- Cd3CaO4 (space group Cmmm), +1% biaxial strain in the (001) plane: HSE06 a-axis lattice constant 6.745 Å, cell length b 9.561 Å, lattice constant c 3.339 Å, density 6.807 g/cm^3, average nearest-neighbor distance 2.372 Å, shortest Cd–neighbor distance in the first coordination shell 2.373 Å
- C9H6FNO3Te (space group P-1): r²SCAN+D3(BJ)-ATM average volume per atom 10.9 A^3/atom
- ZnSnSe₂ (space group No. 156), pressure: 6 GPa: vdW-DF2 (remark: doubtful: the gap is so narrow that the bands may be crossed or inverted) computed Eg (direct) 0.044 eV
- CoMnGe (space group No. 194), uniaxial ε_[112̄0] = -2.25%, ε⊥ = 0: PBEsol+DMFT computed E_gap 0.00 eV